First-principles data

clean TiN (100) facet, reaction Mo(NMe2)4 → C8H23MoN4* + H* (by C-H scission, on the surface's metal atoms; Mo(NMe2)4 = tetrakis(dimethylamido)molybdenum) at a full inhibitor layer of bis(dimethylamino)dimethylsilane (bound by SiMe2(NMe2)2 → SiC4H12N* + C2H6N*; 1.1 per nm²), less one molecule per cell,, simulation cell cross-section 1.78 nm² by r2SCAN+rVV10 -> Bader charge of the reacting Ti atom at the transition state 1.82 e, Bader charge of the reacting C atom at the transition state 0.09 e, Bader charge of the reacting H atom at the transition state -0.22 e